First-principles data

Sc<sub>4</sub>Pd<sub>3</sub>Al (P4/mmm, no. 123) was studied in r²SCAN, where its volume-normalised absorption cross-section of a small spherical particle in water over 400–700 nm equals 26 μm²/μm³ and its volume-normalised absorption cross-section of a small spherical particle in water over 700–1350 nm equals 7.5 μm²/μm³. La<sub>2</sub>Ni<sub>15</sub>Cu<sub>2</sub> (R-3m, no. 166) was studied in r²SCAN, where its average volume per atom equals 13 Å3/atom. Within r2SCAN+rVV10, ordered Ba<sub>0.5</sub>Sr<sub>0.5</sub>As (Cm, no. 8) is found to have an interband absorption onset energy of 0.66 eV, a solar energy absorption of an opaque layer of 68 %, a luminous transmittance of a 10 nm thick film of 50 %, a spectral width of the hyperbolic regime of 0.00 eV and an interband ε<sub>2</sub> averaged over 800–2500 nm of 2.8. C<sub>26</sub>H<sub>24</sub>N<sub>2</sub>NiO<sub>2</sub>S<sub>4</sub> (P-1, no. 2) was studied in r2SCAN+rVV10, where its effective mass m<sub>n</sub>* for electrons 17° away from [110] equals 14 mₑ.